crystal	case	method	remark	result
diamond (carbon)	Hg at a substitutional site, charge -1, spin 1/2, about C3v symmetry, nucleus: C with 4 C at 1.52 to 1.54 Å, 3.67 Å from the atom with the most spin, mean of 3 alike	hybrid DFT (HSE06)	-	isotropic ¹³C hyperfine coupling a 6.49 MHz; axial ¹³C hyperfine coupling b (A∥ = a + 2b) 1.19 MHz; net spin on the atom (in its Voronoi cell) 0.007 electrons; net s spin on the atom (in its PAW sphere) 0.001 electrons; net p spin on the atom (in its PAW sphere) 0.005 electrons
4H-carborundum	Ag in an interstitial position, 4H polytype, charge 0, spin 1/2, about Cs symmetry, nucleus: C with 4 Si at 1.87 to 1.96 Å and 1 Ag at 2.30 Å, 1.96 Å from the atom with the most spin, mean of 2 alike	DD-PBE0 on HSE06 geometries	this charge is never the stable one	isotropic ¹³C hyperfine coupling a 25.9 MHz; axial ¹³C hyperfine coupling b (A∥ = a + 2b) 3.51 MHz; net spin on the atom (in its Voronoi cell) 0.039 electrons